First-principles data

According to HSE06 hybrid DFT, CuTi₂SbP₂ (space group Pmm2, no. 25) has a volume of 15.9 Å3/atom.
At the r2SCAN+rVV10 level, Ti₃Ir₂Ga₃ (space group P6̄2m, no. 189) shows a volume of 15.6 Å3/atom.
At the HSE06 hybrid DFT level, Cu₂ZnI₄ (space group P4̄2m, no. 111) shows a volume of 31.4 Å3/atom.
According to rVV10, HfPtS₄ (space group P3̄m1, no. 164) has a volume of 21.1 Å3/atom.